Computed values

Si (silicon) [Fd-3m], Zr_i at the Lomer dislocation, Burgers vector 1/2⟨110⟩, line along ⟨110⟩, glide plane (001), core structure: 5/7 ring, one defect per 15.4 Å of line | r2SCAN (remark: the crystal between the cell's cores is strongly sheared) | dNN(Zr) at the dislocation core, q = 0: 2.60 angstrom | Löwdin charge on Zr at the dislocation core in charge state 0: 0.52 e | core-centre distance of the minimum-energy site, charge 0: 1.6 angstrom | excess Voronoi cell volume in the defect-free core at its preferred segregation site (charge state 0): 11.7 %